We ran DFT-r2SCAN on the (10-11) surface of Hf2TiN (P63/mmc) and found that its E_surf is 2.06 J/m².